Computed values

Q: What does PBE give for tetragonal MnPt2N (I4/mmm, #139)?
A: The magnetic moment per atom is 0.80 μB per atom.

Q: What does r2SCAN give for Rh3H8 (Pm-3m)?
A: The volume per atom is 6.7 Å3/atom.

Q: What does DD-r2SCANH with spin-orbit coupling give for orthorhombic InOF (Fddd, #70)?
A: The theoretical band gap E_g is 4.55 eV.

Task: estimate the PBE result for rhombohedral EuMgS2 (R-3m, #166).
Answer: magnetic moment per atom 1.75 μB per atom

Task: estimate the DD-r2SCANH with spin-orbit coupling result for tetragonal SrAc2S4 (I-42d, #122).
Answer: theoretical band gap E_g 3.87 eV

Task: estimate the PBE result for tetragonal Mo2N (spin polarization neglected).
Answer: theoretical density 9.41 g/cc, cohesive energy (E_coh) 6.23 eV per atom and DOS at E_F 0.77 per eV per atom
Experiment gives Mo2N (β, tetragonal, I41/amd) a density of 9.3 g/cm³.

Task: estimate the r2SCAN result for KCl3 (P2/m).
Answer: volume per atom 32.7 Å3/atom

Q: What does r2SCAN give for AlVO4 (P21/c)?
A: The theoretical band gap E_g is 3.89 eV.